Computed values

Compound; Symmetry; System; Theory; Remark; ν at 50% cumulative κ_L [THz]; Λ_ph at 50% cumulative κ_ph [nm]
zincite (ZnO); -; Fe_i, RTA at 300 K, q = +3, S = 5/2, n_def = 1×10²⁰ cm⁻³, without phonon–carrier scattering; r2SCAN + T-matrix and Boltzmann transport; "this method missed its lab check on dopants that give free carriers; the defect's scattering is probably a little low; leaves out scattering by the defect's spin or reorientation"; 1.9; 47
rhombohedral ZnInGaO4; #160; Ag_Ga, ordered structure, neutral defects at 1 × 10²⁰ cm⁻³, 300 K, RTA; r2SCAN + T-matrix and Boltzmann transport; "this method missed its lab check; the real, disordered material conducts heat much less well"; 1.3; 230
beta-Ga2O3; -; S_O, threefold O site, two Ga_oct neighbors, charge +2, off-center S, free-carrier scattering neglected, 1e20 cm⁻³ defects, 300 K, BTE in the relaxation-time approximation; PBEsol (partly with r2SCAN force constants) + T-matrix and Boltzmann transport; "the same calculation in r2SCAN missed its lab check on dopants that give free carriers; the defect's scattering is probably a little low"; 2.0; 78
wurtzite BeO; #186; B_O, charge state -3, free-carrier scattering neglected, defect concentration 1 × 10²⁰ cm⁻³, T = 300 K, RTA; HSE06 (partly with r2SCAN force constants) + T-matrix and Boltzmann transport; "the same calculation in r2SCAN missed its lab check on dopants that give free carriers; the defect's scattering is probably a little low"; 5.6; 110
rocksalt MgO; -; Na_i, charge state +1, free-carrier scattering neglected, defect concentration 1 × 10²⁰ cm⁻³, T = 300 K, RTA; r2SCAN + T-matrix and Boltzmann transport; "this method missed its lab check on dopants that give free carriers; the defect's scattering is probably a little low; may not be converged in the phonon mesh"; 6.3; 25
zincblende AlSb; -; Si_Al, 1E20 defects/cm3 of charge -1, Si shifted off its lattice site (interstitial-like, adjacent vacancy), no phonon scattering by carriers, single-mode RTA, 300 K; r2SCAN + T-matrix and Boltzmann transport; "this method missed its lab check on dopants that give free carriers; the defect's scattering is probably a little low"; 0.92; 160
beta-Si3N4; #176; Sr_Si, 1E20 defects/cm3 of charge -2, Sr shifted off its lattice site (interstitial-like, adjacent vacancy), no phonon scattering by carriers, single-mode RTA, 300 K; r2SCAN + T-matrix and Boltzmann transport; "this method missed its lab check on dopants that give free carriers; the defect's scattering is probably a little low; this method makes the pure crystal's conductivity far too high"; 3.2; 130
cubic InAs; #216; Co_In, RTA at 300 K, q = -1, S = 3/2, n_def = 1×10²⁰ cm⁻³, without phonon–carrier scattering; HSE06 (partly with r2SCAN force constants) + T-matrix and Boltzmann transport; "the same calculation in r2SCAN missed its lab check on dopants that give free carriers; the defect's scattering is probably a little low; leaves out scattering by the defect's spin or reorientation"; 1.1; 450